Simulation summary

diamond (C), point defect Fe_{C}, neutral, defect concentration 1 × 10²⁰ cm⁻³ by HSE06 (partly with r²SCAN force constants) + T-matrix and Boltzmann transport (remark: the same calculation in r2SCAN missed its lab check; from a small supercell, whose images affect the defect strongly) → lattice thermal conductivity at 200 K 1190 W/(m K), lattice thermal conductivity at 400 K 581 W/(m K), lattice thermal conductivity at 600 K 491 W/(m K)
gas-phase reaction Hf(CH3)2Cp2 + cyclo[OSiH2OSiH2OSiH2] → Hf(OSiH2OSiH2OSiH2CH3)(CH3)Cp2, second reactant: a molecular model of a siloxane ring of three Si; surface modeled: silica by ωB97X-D3(BJ) → Hf-C distance (reacting bond in the first reactant) 2.25 Å, Hf-C Mayer bond order (reacting bond in the first reactant) 1.07, Hirshfeld charge on the Hf in the first reactant 0.53 e, Si-O distance (reacting bond in the second reactant) 1.64 Å, Si-O Mayer bond order (reacting bond in the second reactant) 1.11, Hirshfeld charge on the Si at the reaction site in the second reactant 0.51 e
CN* → C* + N* on Al/Ir-terminated IrAl(110) by optB88-vdW//rev-vdW-DF2 (remark: the same calculation in rev-vdW-DF2 missed its lab check) → activation barrier from the adsorbed reactant 2.52 eV
subsurface interstitial H under the Ru(0001) surface, the most weakly bound atom of an adsorbed layer of 10.5 H atoms/nm² (6 per cell), with the others left on the surface, most stable site up to 2.15 Å deep by rev-vdW-DF2 → vibrational frequency of H in the fixed host (lowest of three modes) 739 cm⁻¹, vibrational frequency of H in the fixed host (middle of three modes) 1012 cm⁻¹, vibrational frequency of H in the fixed host (highest of three modes) 1070 cm⁻¹